Computed values

Q: What does DFT (PBEsol) give for hexagonal Pd₇Fe₂ (P-62m)?
A: The ΔEf is -0.04 eV per atom.

Task: estimate the hybrid DFT (HSE06) result for hexagonal SnCu₃CdMg (P6₃mc).
Answer: ΔEf -0.10 eV per atom